Calculated properties

Within r2SCAN meta-GGA, Pd4TiSc2SbTe3 [P-42m] is found to have a density of 7.07 g/cm³, an energy above competing phases of 89 meV/atom, a cohesive energy of 4.39 eV/atom and a states at Fermi level of 0.08 per eV per atom.
shcherbinaite (V2O5) was studied in r2SCAN+U+rVV10, where its density equals 3.49 g/cm³ and its energy above competing phases equals 5 meV/atom. In the lab, V2O5 (Pmmn) shows a density of 3.357 g/cm³ (rhombic, 291 K).
Si3O4 [P4/nmm] was studied in r2SCAN meta-GGA, where its density equals 1.89 g/cm³, its energy above competing phases equals 123 meV/atom and its cohesive energy equals 6.09 eV/atom.
VCrAgO4 [Pmma] was studied in r2SCAN+U, where its density equals 5.54 g/cm³ and its energy above competing phases equals 71 meV/atom.
RhAcO3 [Pm-3m] was studied in r2SCAN meta-GGA, where its density equals 9.70 g/cm³, its energy above competing phases equals 110 meV/atom, its cohesive energy equals 5.74 eV/atom and its states at Fermi level equals 0.30 per eV per atom.
Na2Sr2Ti9V2TcO28 [R-3] was studied in r2SCAN+U, where its density equals 4.45 g/cm³ and its energy above competing phases equals 92 meV/atom.
Within r2SCAN meta-GGA, GaSrO [P2_1/m] is found to have a density of 5.46 g/cm³, an energy above competing phases of 71 meV/atom, a cohesive energy of 4.42 eV/atom and a states at Fermi level of 0.13 per eV per atom.
Within r2SCAN+rVV10, MoMn3As3 [P-1] is found to have a density of 6.90 g/cm³, an energy above competing phases of 21 meV/atom, a cohesive energy of 4.03 eV/atom and a states at Fermi level of 0.37 per eV per atom.
ScAsO4 [P2/c] was studied in r2SCAN meta-GGA, where its density equals 4.94 g/cm³, its energy above competing phases equals 92 meV/atom and its cohesive energy equals 5.42 eV/atom.
AgRuO5P [C2/m] was studied in r2SCAN+rVV10, where its density equals 5.85 g/cm³, its energy above competing phases equals 68 meV/atom and its cohesive energy equals 4.94 eV/atom.
Fe4Rh3Ir9 [Pm-3m] was studied in r2SCAN meta-GGA, where its density equals 17.14 g/cm³, its energy above competing phases equals 32 meV/atom, its cohesive energy equals 6.29 eV/atom and its states at Fermi level equals 0.82 per eV per atom.
Within r2SCAN meta-GGA, NbRuSr2O6 [I4_122] is found to have a density of 6.12 g/cm³, a cohesive energy of 6.01 eV/atom and a states at Fermi level of 0.165 per eV per atom.
GaAuSr2S4 [Pmm2] (spin-restricted) was studied in r2SCAN meta-GGA, where its density equals 4.49 g/cm³ and its cohesive energy equals 4.20 eV/atom.
PtSrH3 [Pm-3m] was studied in r2SCAN meta-GGA, where its density equals 8.46 g/cm³, its energy above competing phases equals 55 meV/atom, its cohesive energy equals 3.52 eV/atom and its states at Fermi level equals 0.13 per eV per atom.
Within r2SCAN meta-GGA, GaAg3SiO5 [Cc] is found to have a density of 6.19 g/cm³, an energy above competing phases of 69 meV/atom and a cohesive energy of 4.49 eV/atom.
RuTiO4 [P-42_1m] was studied in r2SCAN meta-GGA, where its density equals 5.63 g/cm³, its energy above competing phases equals 17 meV/atom, its cohesive energy equals 5.97 eV/atom and its states at Fermi level equals 0.20 per eV per atom.
W2SiO6 [Cm] was studied in r2SCAN+rVV10, where its density equals 7.73 g/cm³, its energy above competing phases equals 64 meV/atom and its cohesive energy equals 6.69 eV/atom.
SnCr5 [P-3m1] was studied in GGA-PBEsol, where its density equals 8.14 g/cm³, its energy above competing phases equals 196 meV/atom and its states at Fermi level equals 0.43 per eV per atom.
Within r2SCAN meta-GGA, Al4Co2Mn [R-3m] is found to have a density of 5.03 g/cm³, an energy above competing phases of 21 meV/atom, a cohesive energy of 4.28 eV/atom and a states at Fermi level of 0.33 per eV per atom.
Within r2SCAN+rVV10, AlGa2SbTe6 [P1] (spin-restricted) is found to have a density of 5.39 g/cm³ and a cohesive energy of 3.10 eV/atom.
Within r2SCAN+U, TiNi3O5 [P-1] is found to have a density of 5.70 g/cm³ and an energy above competing phases of 65 meV/atom.
spinel Ti3N4 was studied in r2SCAN meta-GGA, where its density equals 4.37 g/cm³ and its cohesive energy equals 6.32 eV/atom.
Within r2SCAN meta-GGA, CuCo2Ti5C5 [P4/mmm] is found to have a density of 5.78 g/cm³, an energy above competing phases of 96 meV/atom, a cohesive energy of 6.41 eV/atom and a states at Fermi level of 0.15 per eV per atom.
Within r2SCAN meta-GGA, GaAlBN3 [P21] is found to have a density of 4.06 g/cm³, an energy above competing phases of 216 meV/atom and a cohesive energy of 5.50 eV/atom.
Within r2SCAN meta-GGA, Ni3W2Si [P6_3/mmc] is found to have a density of 13.17 g/cm³, a cohesive energy of 6.06 eV/atom and a states at Fermi level of 0.66 per eV per atom.
GeRuSiO6 [P2_1/c] was studied in r2SCAN meta-GGA, where its density equals 4.54 g/cm³, its energy above competing phases equals 166 meV/atom and its cohesive energy equals 5.39 eV/atom.
Within r2SCAN+U, WO2 [Pbcn] is found to have a density of 10.23 g/cm³ and an energy above competing phases of 29 meV/atom. In the lab, WO2 (monoclinic, P21/c) shows a density of 10.8 g/cm³ (298 K).
Within r2SCAN meta-GGA, Cr6B [Cmcm] is found to have a density of 6.63 g/cm³, an energy above competing phases of 9 meV/atom, a cohesive energy of 3.99 eV/atom and a states at Fermi level of 0.24 per eV per atom.
Within r2SCAN meta-GGA, SrMo2O4 [P4/mmm] (no spin) is found to have a density of 6.67 g/cm³, a cohesive energy of 5.78 eV/atom and a states at Fermi level of 0.521 per eV per atom.
Within r2SCAN meta-GGA, Ga27As25N2 [P1] is found to have a density of 5.37 g/cm³, an energy above competing phases of 58 meV/atom and a cohesive energy of 3.34 eV/atom.
Al3ScO6 [Pna2_1] was studied in r2SCAN meta-GGA, where its density equals 3.76 g/cm³, its energy above competing phases equals 34 meV/atom and its cohesive energy equals 6.60 eV/atom.
Ni2Cu2O5 [P-1] was studied in r2SCAN+U, where its density equals 6.18 g/cm³ and its energy above competing phases equals 46 meV/atom.